DFT results

At the transition-state theory on rev-vdW-DF2//r²SCAN+rVV10 level, the reaction [C4H10O2Si]H* + HfCp(NMe2)3 → [C4H10O2Si]Hf(C5H5)(NMe2)2* + HNMe2 (HfCp(NMe2)3 = (cyclopentadienyl)tris(dimethylamido)hafnium) at a full inhibitor layer of butyltrihydroxysilane (bound by Si(nBu)(OH)3 + H* → SiC4H11O2* + H2O; 2.8 per nm²), less one molecule per cell, on amorphous SiO2 with 4.1×10¹⁴ OH/cm² (1.45 nm² cell, gas at 10 Pa) (remark: not checked against measurements; one patch of a glass that a learned potential made; the slab has a lower form; with estimated vibrations) shows a log10(net TOF / s⁻¹) at 150 °C, without competing reactions of 4.1, a log10(net TOF / s⁻¹) at 250 °C, without competing reactions of 4.1 and a log10(net TOF / s⁻¹) at 350 °C, without competing reactions of 3.8.
At the HSE06+D3(BJ)//r²SCAN+rVV10 level, a 2-atom Fe cluster on Si(111), with one H on each top Si atom (lowest form found, including any reaction with the surface) (remark: the same calculation in r2SCAN+rVV10 missed its lab check; it reacts with the surface, and a lower structure may well be missing) shows a cluster binding energy per atom vs. separated adatoms on the surface (positive = bound) of 0.18 eV and an Eb = (E_slab + n E_atom − E_cluster/slab)/n of 1.59 eV.
According to transition-state theory on rev-vdW-DF2//r²SCAN+rVV10, bis(ethylbenzene)molybdenum adsorbed on a full inhibitor layer of trimethoxy(propyl)silane (bound by Si(nPr)(OMe)3 → SiC5H13O2* + CH2O* + ½ H2; 2.0 per nm²) on bare tungsten(110) (1.48 nm² cell, gas at 10 Pa) (remark: not checked against measurements; the reference layer relaxed to a lower form; with estimated vibrations) has a log10 of the fractional coverage of physisorbed or chemisorbed intact molecules in equilibrium with the gas at 250 °C, not counting reactions of -8.0.
According to r2SCAN, an O atom (bonded to 1 In and 2 Ga at 1.88 to 2.23 Å) in reduced-density amorphous InGaZnO4 (ρ = 5.24 g cm⁻³) (defect-free, quenched sample 1) (remark: such values missed their lab check; a learned potential made the glass) has an oxygen-17 quadrupolar coupling C_Q of 4.60 MHz and an electric field gradient asymmetry parameter of 0.63.
At the LAK on r²SCAN geometries level, an In atom (with a share of the trapped electrons; neighbours O at 2.10, 2.21, 2.27, 2.30 and 2.36 Å; nearest metal In at 2.75 Å; 2.64 Å from the defect) at interstitial H (charge -1; as a hydroxyl; nearest metals Zn at 2.6 Å, In at 2.6 Å, Zn at 3.0 Å, In at 3.0 Å and In at 3.2 Å) in amorphous 5:1:3 indium-gallium-zinc oxide (remark: such values missed their lab check, which had only other elements; a learned potential made the glass; it may ionize in a larger cell; metals trap two of the electrons, and in HSE06 such forms are almost never as stable as charge +1; includes a lasting rearrangement of the glass) shows a ¹¹⁵In NMR quadrupolar coupling parameter C_Q of -272 MHz and an electric field gradient asymmetry parameter of 0.58.
According to r²SCAN + Boltzmann transport with a constant mean free path, rhombohedral Tl2Li5 (space group No. 166) (r2SCAN structure) (remark: not checked against measurements) has a transverse ordinary magnetoresistance Δρ/ρ0 (three-axis mean, B × mean free path = 100 T·nm) of 1.3 %, a transverse ordinary magnetoresistance Δρ/ρ0 (three-axis mean, B × mean free path = 1000 T·nm) of 39 %, an orbital Δρ∥/ρ0 averaged over three axes at Bℓ = 100 T·nm of 0.51 % and an orbital Δρ∥/ρ0 averaged over three axes at Bℓ = 1000 T·nm of 16 %.
At the LC-ωPBE-D3(BJ)/SMD//B3LYP-D4 level, HF2⁻ attack on a Si(CH3)3-NHSiH3 cluster representing SiCN with Si–N bond rupture in aqueous medium (3 further explicit waters, etchant at 1 mol/L, associative path) (remark: this method missed its lab check; ωB97M-V's Si-N barriers are far below those from measured etch rates) shows a Gibbs free energy of activation ΔG‡ at 25 °C for the greatest climb from the reactants or any previously reached minimum of 79.4 kJ mol⁻¹ and a common logarithm of the transition-state theory (TST) rate per bond per second in 1 molar etchant at 25 °C of -1.1.
At the one-shot HSE06 on r²SCAN+rVV10 orbitals and geometries level, a substrate-free HfO2 film 8 cation layers thick, cut parallel to the (110) plane of the monoclinic P21/c crystal (with 1 H2O taken up on each face per 38 Å² cell) (remark: not checked against measurements; sensitive to the arrangement of H; the k-mesh can miss a band edge) shows a mean electron affinity χ of the two faces, referenced to the bulk conduction band minimum of 1.90 eV.
According to RPBE//rev-vdW-DF2, SiH3/CoSi2(111) adlayer system with Si termination (1.12 nm² cell) (remark: not checked against measurements) has a mean energy of formation per adsorbate from SiH4(g) and H2(g) at 0.9 per nm² of -0.46 eV, a mean energy of formation per adsorbate from SiH4(g) and H2(g) at 1.8 per nm² of -0.46 eV, a mean energy of formation per adsorbate from SiH4(g) and H2(g) at 2.7 per nm² of -0.41 eV, a mean energy of formation per adsorbate from SiH4(g) and H2(g) at 3.6 per nm² of -0.33 eV, a mean energy of formation per adsorbate from SiH4(g) and H2(g) at 4.5 per nm² of -0.29 eV and a mean energy of formation per adsorbate from SiH4(g) and H2(g) at 5.4 per nm² of -0.18 eV.
According to a collision-limit estimate on PBE0-D3(BJ), the gas-phase reaction ZrCl3Br → ZrCl3 + Br (remark: not checked against measurements) has a maximum possible log10 k∞ at 200 °C, k∞ in s⁻¹ of -28.2, a maximum possible log10 k∞ at 300 °C, k∞ in s⁻¹ of -20.4 and a maximum possible log10 k∞ at 400 °C, k∞ in s⁻¹ of -14.9.
At the ωB97X-D3(BJ) level, the pre-reactive complex for gas-phase ligand exchange between Nb(CH3)3Cl2 and AlH3 to form NbH(CH3)3Cl and AlH2Cl (singlet) shows a molar entropy at 298 K and 1 bar referenced to the isolated reactants of -161.6 J/(mol K), a length of the extra niobium-aluminum bond connecting the two reaction partners of 2.82 Å, a Mayer bond order of the extra niobium–aluminum bond connecting the two reactant fragments of 0.36, a length of the extra carbon-aluminum bond connecting the two reaction partners of 2.09 Å, a Mayer bond order of the extra carbon–aluminum bond connecting the two reactant fragments of 0.57 and a sum of Hirshfeld atomic charges Σq over the fragment from reactant 1 of 0.11 e.
According to HSE06, an O vacancy close to the interface between SiO2 and 4H-SiC(1-100) (5.5 Å into the amorphous SiO2 from interface 2, at a site bonded to 2 Si) (remark: one site in one model; this method missed its lab check; includes rebonding) has a total mass-weighted displacement, +2/0 of 9.8 amu^½ Å.